DFT results

compound	space group	case	functional	remark	result
a-TiO2 surface terminated by OH (4.1 nm⁻²), with Ru(PhEt)(Et-chd) anchored through Ru to the O of a surface O-H group whose H has moved to the Et-chd ligand	-	reaction Ru(PhEt)(Et-chd·H)* + H2 → RuH(PhEt)* + Et-chd·H2, 1.46 nm² periodic slab, gas held at 10 Pa	transition-state theory on HSE06-D3(BJ)//r²SCAN+rVV10	not checked against measurements; a higher saddle may lie on the way; a lower path may exist; one patch of a glass that a learned potential made; the precursor's own reaction is doubtful; the saddle may be that of another motion; with estimated vibrations	log10 of the rate constant from the adsorbed state in s⁻¹ at 250 °C -1.1
gas-phase reaction TiCl4 + SiH4 → TiHCl3 + SiH3Cl	-	-	r²SCAN-D4//PBE0-D3(BJ)	not checked against measurements	one-step enthalpic barrier at 298 K, measured from the isolated reactants 122.0 kJ mol⁻¹
MnP-type PtGe	-	r2SCAN-relaxed structure, b < a < c	DFT-HSE06	-	vF (Fermi-surface average) 9.11 ×10⁵ m/s
TiSi2	Cmcm	Ti_i defect	r²SCAN + transition-state theory with r²SCAN vibrations	this method missed its lab check on diffusion in compounds; its lowest form is Ti on Si's site plus Si interstitial; a lower path may exist; uses lower magnetic states in which it wasn't relaxed	log10(D_defect,b / cm² s⁻¹) at 300 °C -23.8
dissociation step *CH3CO → *CH3 + *CO on the (111) facet of Ni	-	-	RPBE//rev-vdW-DF2	not checked against measurements	ΔrE for separately adsorbed species -0.62 eV
non-crystalline In–Ga–Zn oxide with [In]:[Ga]:[Zn] = 1:3:6	-	Zn atom (bonded to 4 O; 2.39 Å from the defect) at interstitial H (charge +1; as a hydroxyl; nearest metals Zn at 2.4 Å, Ga at 2.5 Å, Zn at 2.6 Å, Zn at 2.8 Å and Zn at 2.9 Å)	DFT-r2SCAN	not checked against measurements; a learned potential made the glass; without the cell's charged background, about 0.2 eV higher per unit of positive charge; with the core hole its sign may differ	Zn 1s binding energy shift in the initial-state approximation, relative to the Zn mean in the pristine film 0.37 eV; defect-induced initial-state shift in the Zn 1s binding energy of the same atom 0.19 eV
amorphous SiO2 with 4.1 OH/nm²	-	reaction [C2F3O2]* + Mo(CO)6 → [C2F3O2]Mo(CO)5* + CO at a full inhibitor layer of CF3COOH (bound by CF3COOH + OH* → C2O2F3* + H2O; 3.4 per nm²), lateral cell area: 1.45 nm²	HSE06-D3(BJ)//r²SCAN+rVV10	not checked against measurements; an unconfirmed saddle; one patch of a glass that a learned potential made; the slab has a lower form	transition-state energy referenced to the reactants at infinite separation 0.96 eV; surface reaction barrier starting from the adsorbed state 1.47 eV
reaction MoHCp(CO)3* → MoH(cyclo[CCHCHCHCH])(CO)3* + H* on Mo(110)	-	-	optB88-vdW//rev-vdW-DF2	this method puts whole depositions too far uphill	ΔrE for separately adsorbed species 0.06 eV
amorphous InGaZnO4 of low density (4.75 g/cm³)	-	Ga atom (bonded to 4 O; 3.87 Å from the defect) at interstitial H (charge -1; as H on metal; nearest metals Ga at 1.7 Å, Zn at 1.7 Å, Zn at 3.4 Å, In at 3.6 Å and Zn at 3.6 Å)	HSE06 on r²SCAN geometries	such values missed their lab check; a learned potential made the glass; usually not the lowest form at this charge	⁷¹Ga quadrupolar coupling constant C_Q 29.6 MHz
substrate-free Hf0.5Zr0.5O2 film with a thickness of 4 cation layers, cut parallel to the (011) plane of the polar Pca21 crystal	-	polar axis: c, ordering: alternate Hf and Zr planes, cell area: 37 Å², adsorbed per face: 3 H2O/cell, positive-to-negative face transfer: 1 H⁺/cell	one-shot HSE06 on r²SCAN+rVV10 orbitals and geometries	not checked against measurements	E_surf (mean of both faces, relative to the crystal and free H2O at 0 K) -0.04 J/m^2; excess energy over the bulk monoclinic (P21/c) polymorph and free H2O molecules at 0 K 42.5 meV per cation; ΔE_bulk of the parent phase relative to the m-phase (P21/c) 66.1 meV per cation; H2O adsorption energy per cell relative to the bare film (negative = favorable) -7.889 eV
non-polar orthorhombic (Pbcn) HfO2 with Al on 12.5% of the cation sites and compensating vacancies on 3.12% of the O sites, with the dopants filling adjacent cation planes in turn, normal to the polar phase's b axis	-	Hf28Al4O62 supercell, cell shape and volume relaxed to zero stress	r²SCAN+rVV10	-	average Bader charge of Al 2.59 e; average Bader charge of Hf 2.73 e; average Bader charge of O -1.40 e
amorphous SiOCN with 11 at.% H (Si40O40N18C10H14 model)	-	reaction Si-N + HCl → Si-Cl + H-N of one molecule with one Si-N bond, attack at Si bearing 2 O and 2 N, one 1.72 Å bond chosen as representative, leaving N attached to 3 Si with its other bonds 122° and 127° from it	PBE0-D3(BJ) on r²SCAN+rVV10 geometries	the glass is a bond-switching model; the attacked bond doesn't fully break	theoretical Γ-point band gap of the cell at the transition state 5.43 eV; theoretical HOMO–LUMO gap of the product cell at Γ 5.50 eV
hydrogenated a-SiCN containing 39 atom % H (Si36N22C28H54 supercell)	-	reaction Si-CH3 + H2 → Si-H + CH4 of one molecule with one Si-CH3 bond, at one 1.86 Å Si–C linkage selected for a low-energy saddle point, target Si bonded to 3 N and 1 C, leaving C to 3 H and 1 Si, with Si–C–X angles of 109°, 112° and 113°	r²SCAN+rVV10	the glass is a bond-switching model; other bonds change too	transition-state ΔZPE with respect to the free molecule and the bare glass 0.14 eV
dissociative electron attachment to gas-phase CF3OCF=CF2 forming CF2OCFCF2⁻ + F	-	parent molecule: perfluoro(methyl vinyl ether)	PBE0-D3(BJ)//ωB97X-D3(BJ)	not checked against measurements	thermochemical threshold Eth(0 K) 3.36 eV
amorphous Al2O3 with 7.2 OH/nm²	-	reaction OH* + OctPO3H2 → C8H18O3P* + H2O (OctPO3H2 = octylphosphonic acid), lateral cell area: 2.22 nm²	rev-vdW-DF2//r²SCAN+rVV10	not checked against measurements; one patch of a glass that a learned potential made; other bonds change too; the path is probably at a poor site; the slab has a lower form	reaction energy from the separated reactants to the adsorbed products -1.43 eV; reaction energy to the fully separated products, referenced to the separated reactants -0.94 eV; desorption energy of the gaseous by-product 0.50 eV
ion-pair production in the gas phase (e + AlCl2(PH3) → AlCl(PH3)⁺ + Cl⁻ + e)	-	-	ωB97M-V//ωB97X-D3(BJ)	not checked against measurements	thermochemical threshold Eth(0 K) 7.36 eV
Cu	Fm-3m	lithium diffusing by the vacancy mechanism, Cu-site substitutional–vacancy pair, vacancy also on the Cu site	optB86b-vdW on r²SCAN geometries	the same calculation in r2SCAN missed its lab check on differences between solutes	diffusion activation energy at the equilibrium vacancy concentration 1.81 eV; activation energy of diffusion at a fixed vacancy concentration 0.67 eV
Zr monomer on Zr(0001)	-	-	RPBE	the same calculation in r2SCAN+rVV10 missed its lab check on barriers; the slab's magnetism may be an artefact	Ed (hopping, easiest direction) 0.028 eV
a parallel bilayer of MoS2 sliding from AbA BcB to AbA CaC stacking	-	at +1% biaxial strain, sites lettered from the bottom, anions in capitals	DFT (LDA)	the same calculation in r2SCAN+rVV10 missed its lab check	shear domain-wall width w from the Frenkel-Kontorova (FK) model 3.37 nm
amorphous indium zinc oxide with an atomic In:Zn ratio of 1:3	-	O atom (bonded to 1 In and 2 Zn; to 1 In and 3 Zn without the defect; 3.03 Å from the defect) at an O vacancy holding one H (charge +1; as H on metal; the missing O was bonded to 1 In and 3 Zn; nearest metals Zn at 1.9 Å, Zn at 1.9 Å, Zn at 2.5 Å, In at 2.7 Å and In at 3.3 Å)	HSE06 on r²SCAN geometries	such values missed their lab check; a learned potential made the glass; the structure isn't a minimum in HSE06	¹⁷O QCC (C_Q) -5.29 MHz
3C-SiC	-	interstitial germanium diffusion, path: the lowest for long-range travel, charge +4	DFT-PBEsol	not checked against measurements	barrier height for migration 3.65 eV; migration volume (positive if pressure raises the barrier) 3.3 Å3; minimum ∂Em/∂ε_biax over orientations, (001) plane, tensile strain positive -204 meV/%; strain derivative of the migration barrier for biaxial strain in the (001) plane (tensile positive), maximum over orientations 13 meV/%; smallest signed change in migration barrier per unit tensile strain over all orientations, uniaxial stress along [110] -134 meV/%; (∂Em/∂ε)_max over orientations, uniaxial stress along [110], tension positive 16 meV/%
polar orthorhombic (Pca21) HfO2 with Si on 6.25% of the cation sites	-	(111) film at -1% biaxial strain, one quasi-random Hf30Si2O64 cell, single domain, axis 1 the long one and 3 along the polarization as counted from fluorite	DFT (LDA)	not checked against measurements	C44 88 GPa; C55 74 GPa; C66 112 GPa
(Al, Mo) co-doped rutile TiO2 with 2 Al and 1 Mo on Ti sites in 8 formula units	-	Imm2 symmetry, lowest in energy of the configurations tested, zero-stress cell, axes as in ideal rutile (a ≤ b), single domain at constant strain and 0 K	DFT (LDA)	the same calculation in r2SCAN+rVV10 missed its lab check; the cell is polar, so this may be a frozen ferroelectric's response; undoped rutile TiO2 comes out much too soft	c-axis relative permittivity between −1 and +1 MV/cm 50.7; change in c-axis polarization from 0 to 1 MV/cm 4.40 μC/cm²; stored energy density at 1 MV/cm along the c axis 2.19 J/cm³
B3 AlP	-	As_Al defect, charge state +2, free-carrier scattering neglected, defect concentration 1 × 10²⁰ cm⁻³, T = 300 K, RTA	PBEsol (partly with r²SCAN force constants) + T-matrix and Boltzmann transport	the same calculation in r2SCAN missed its lab check on dopants that give free carriers; the defect's scattering is probably a little low	frequency below which phonons carry 50% of the heat 2.2 THz; phonon mean free path Λ corresponding to a normalized cumulative thermal conductivity of 50% 270 nm
adsorbed layer of I atoms on Ir(111)	-	simulation cell of 1.03 nm² in the surface plane	rev-vdW-DF2	-	φ (coverage 6.8 nm⁻²) 4.69 eV; average QTAIM (Bader) charge per adsorbate at 6.8 nm⁻² -0.04 e; φ (coverage 7.8 nm⁻²) 4.88 eV; average QTAIM (Bader) charge per adsorbate at 7.8 nm⁻² -0.03 e; φ (coverage 8.7 nm⁻²) 4.67 eV; average QTAIM (Bader) charge per adsorbate at 8.7 nm⁻² -0.03 e
m-HfO2	-	Sc_Hf defect, charge state -1, free-carrier scattering neglected, defect concentration 1 × 10²⁰ cm⁻³, directionally averaged	r²SCAN + T-matrix and Boltzmann transport	this method missed its lab check on dopants that give free carriers; the defect's scattering is probably a little low; the host's anharmonic force constants fit less well than usual	phononic thermal conductivity kph at 200 K 19.3 W/(m K); phononic thermal conductivity kph at 400 K 9.05 W/(m K); phononic thermal conductivity kph at 600 K 6.13 W/(m K)
Ru(0001) with one hcp-bound O atom per four top-layer Ru atoms (2×2 periodicity)	-	N atom (in C2H6N; bonded to 2 C, and to 2 Ru of the surface) of the adsorbed product of the step SiMe3(NMe2) → SiMe3* + NMe2*, at a coverage of 0.99/nm²	r²SCAN on r²SCAN+rVV10 geometries	the product may have lower forms	Bader charge on N in the ground state -1.04 e; Bader atomic charge q(N) in the core-hole final state, hole charge counted -1.12 e; screening electrons gained by the adsorbate with the core hole (Bader count, which overstates charge transfer) 0.68
gas-phase reaction Zr(NHEt)(NMe2)3 → Zr(NH2)(NMe2)3 + C2H4	-	-	transition-state theory on ωB97M-V//PBE0-D3(BJ)	not checked against measurements	log10(k∞/s⁻¹) at 200 °C -17.0; log10(k∞/s⁻¹) at 300 °C -11.7; log10(k∞/s⁻¹) at 400 °C -8.0
removal of one bromine atom from an isolated ZrCl2Br2 molecule to leave ZrCl2Br	-	-	PBE0-D3(BJ)//ωB97X-D3(BJ)	not checked against measurements	bond dissociation energy (BDE) at 0 K 4.20 eV
reaction Me-amd* → CH3NC(CH3)NCH2* + H* on Rh(111)	-	Me-amd: N,N'-dimethylacetamidinate	optB88-vdW//rev-vdW-DF2	the same calculation in rev-vdW-DF2 missed its lab check	Ea from the adsorbed reactant 0.59 eV
gaseous MoCpMe	-	name: (cyclopentadienyl)(methyl)molybdenum	ωB97X-D3(BJ)	-	zero-point energy EZP 3.195 eV
surface reaction C2H5_ads → CH3_ads + CH2_ads on NbSi2(10-12), Si termination	-	-	harmonic transition-state theory on optB88-vdW//rev-vdW-DF2	the same calculation in rev-vdW-DF2 missed its lab check on barriers; the surface itself rearranges	log10(k1/s⁻¹), forward step, T = 200 °C -6.1; log10(k1/s⁻¹), forward step, T = 300 °C -2.7; log10(k1/s⁻¹), forward step, T = 400 °C -0.3; base-10 logarithm of the per-site reverse rate constant in s⁻¹ at 300 °C and unit coverages -4.4